DFT results

bare (111) face of copper, reaction [C2H3O2]* + Hf(NMe2)4 → NMe2* + [C2H3O2]Hf(NMe2)3* (Hf(NMe2)4 = tetrakis(dimethylamido)hafnium) at a full inhibitor layer of acetic acid (bound by AcOH → C2H3O2* + ½ H2; 6.7 per nm²), 1.48 nm² cell, gas at 10 Pa; transition-state theory on r2SCAN+rVV10 (remark: not checked against measurements; a lower path may exist; from a constrained structure, not a true saddle; with estimated vibrations); log10 of the prefactor of the reaction from the adsorbed state in s⁻¹ (250 °C) 9.9; log10 of the rate constant of the reaction from the adsorbed state in s⁻¹ (250 °C) -17.0
a-SiO$_{2}$ (4.1 OH/nm²), reaction O-H* + RuO4 → O-RuO3(OH)* at a full inhibitor layer of methanesulfonic acid (bound by MeSO3H + OH* → CH3SO3* + H2O; 3.4 per nm²), less one molecule per cell,, 1.45 nm² cell, gas at 10 Pa; transition-state theory on r2SCAN+rVV10 (remark: not checked against measurements; one patch of a glass that a learned potential made; the slab has a lower form; with estimated vibrations); log10 of the prefactor of the reaction from the adsorbed state in s⁻¹ (250 °C) 11.2; log10 of the rate constant of the reaction from the adsorbed state in s⁻¹ (250 °C) -1.5
bare (0001) face of ruthenium, reaction Ru(cymene)(chd) → Ru(cymene)* + chd* (Ru(cymene)(chd) = (1,3-cyclohexadiene)(p-cymene)ruthenium) at a full inhibitor layer of butanethiol (bound by BuSH → C4H9S* + ½ H2; 5.7 per nm²), 1.57 nm² cell, gas at 10 Pa; transition-state theory on r2SCAN+rVV10 (remark: not checked against measurements; a surface atom is drawn up, over an unknown barrier; from a constrained structure, not a true saddle; its electronic state is in doubt; with estimated vibrations); log10 of the prefactor of the reaction from the adsorbed state in s⁻¹ (250 °C) 12.3; log10 of the rate constant of the reaction from the adsorbed state in s⁻¹ (250 °C) -70.0
amorphous HfO2 with 6.7 OH per nm², reaction O-[C4H12NSi]* + Hf(OtBu)4 → O-Hf(OtBu)3* + [C4H12NSi]OtBu (Hf(OtBu)4 = tetrakis(tert-butoxo)hafnium) at a full inhibitor layer of bis(dimethylamino)dimethylsilane (bound by SiMe2(NMe2)2 + H* → SiC4H12N* + C2H7N; 1.7 per nm²), 1.19 nm² cell, gas at 10 Pa; transition-state theory on r2SCAN+rVV10 (remark: not checked against measurements; crowded by its periodic images; from a constrained structure, not a true saddle; one patch of a glass that a learned potential made; with estimated vibrations); log10 of the prefactor of the reaction from the adsorbed state in s⁻¹ (250 °C) 12.7; log10 of the rate constant of the reaction from the adsorbed state in s⁻¹ (250 °C) -10.3